DFT results

- extra Pb atom in amorphous fluorosilicate glass (SiOF) with 7% F, q = 0, average of the lowest-energy sites of the cells: r2SCAN (remark: the glass is a bond-switching model) Bader charge of Pb 0.16 e, net spin moment 2 μB